DFT results

| compound | case | theory | remark | result |
|---|---|---|---|---|
| amorphous SiO<sub>2</sub> surface at a coverage of 4.1 Si-CH<sub>3</sub> groups per nm² | surface O atom (bonded to Si, and to Hf of the adsorbate; 1.0 Å below the adsorbate-free surface's top heavy atom) beside reacted Hf(OiPr)4 (split into C9H21HfO3 (on O) and C3H7O (on Si)), coverage 0.34 per nm² | r2SCAN ΔSCF on r2SCAN+rVV10 geometries | its lab check passed, but had no case like this; one small patch, and a learned potential made the glass; other products may be lower | BE(O 1s) relative to E<sub>vac</sub> of the surface prior to adsorption (single-line experimental calibration) 535.95 eV; O 1s binding energy shift relative to the substrate peak -1.39 eV; initial-state O 1s chemical shift referenced to the substrate signal -0.93 eV; relaxation contribution to the O 1s chemical shift with respect to the substrate peak -0.46 eV |
| amorphous In-Ga-Zn oxide (In:Ga:Zn = 1:3:6) | Zn atom (neighbours O at 1.96, 1.97, 2.00 and 2.04 Å; nearest metal Zn at 2.68 Å), defect-free, quenched sample 6 | r2SCAN ΔSCF | not checked against measurements; a learned potential made the glass | ΔBE(Zn 2p) relative to the Zn mean in the defect-free film 0.00 eV |